r2SCAN+SOC predicts that Sr2ZnPBi (P2_1/m) (remark: doubtful: it includes the strain energy of another functional's geometry) has an E_form of -0.98 eV atom⁻¹.
PET-MAD-S 1.6 (machine-learned potential) gives Pt6Y2Si (R-3m) an E_form of -1.15 eV atom⁻¹.
LDA gives In2ScY2 (P4/mbm) (remark: doubtful: it includes the strain energy of another functional's geometry) an E_form of -0.44 eV atom⁻¹.
PBEsol predicts that MgHgPb2S2Se2 (P2/m) has an E_form of -0.58 eV atom⁻¹.
PBEsol gives GdFeO3-type lanthanum titanium trioxide an E_form of -3.33 eV atom⁻¹.
SCAN predicts that ordered CsK0.5Rb0.5Te0.5Se2.5 (Cm) (remark: doubtful: it includes the strain energy of another functional's geometry) has an E_form of -0.97 eV atom⁻¹.
PBEsol gives Zr2Hf6C4N (C2/m) an E_form of -0.98 eV atom⁻¹.
TM predicts that NiAgAl2 (P4/mmm) (remark: doubtful: it includes the strain energy of another functional's geometry) has an E_form of -0.34 eV atom⁻¹.
PBEsol+D3(BJ) gives ordered HgS0.5Se0.5 (I-42d) (remark: doubtful: it includes the strain energy of another functional's geometry) an E_form of -0.16 eV atom⁻¹.
PBEsol predicts that HfSbTe (Immm) has an E_form of -0.69 eV atom⁻¹.
r2SCAN+rVV10 predicts that HfTi2Te6 (P-31m) (remark: doubtful: it includes the strain energy of another functional's geometry) has an E_form of -0.87 eV atom⁻¹.
r2SCAN-L predicts that CdZn2CuSc3Si2 (Amm2) has an E_form of -0.51 eV atom⁻¹.